DFT results

Q: What does RPBE//rev-vdW-DF2 give for the surface reaction CH$_3$OH_ads → CH$_3$O_ads + H_ads on Mo(110) with 8.9 × 10¹⁴ cm⁻² of preadsorbed Cl (surface cell area 1.12 nm²)?
A: The transition-state level on the energy profile, with the gas-phase reactant as zero is 1.69 eV.

Q: What does LAK with a full core hole on r²SCAN geometries give for an O atom (of a hydroxyl; neighbours In at 2.10 Å (which has 4 O), In at 2.29 Å (6 O), In at 2.38 Å (6 O); H at 1.002 Å; 1.0 Å from the defect) at interstitial H (charge +1; as a hydroxyl; nearest metals In at 2.5 Å, In at 2.7 Å, In at 2.8 Å, In at 2.8 Å and In at 2.9 Å) in amorphous In-Zn-O with In:Zn = 5:1 (broadened by 1 eV, energy scale aligned to the experimental peak of ZnO) (remark: such values missed their lab check; a learned potential made the glass)?
A: The oxygen K-edge XAS onset (0.25 Mb cross-section threshold) is 533.16 eV, the centre of gravity of the oxygen K-edge X-ray absorption spectrum over 528–548 eV is 539.20 eV, the photon energy of the 1st of 2 absorption maxima at the oxygen K edge is 534.5 eV and the O K-edge XAS peak position (peak 2 of 2) is 539.0 eV.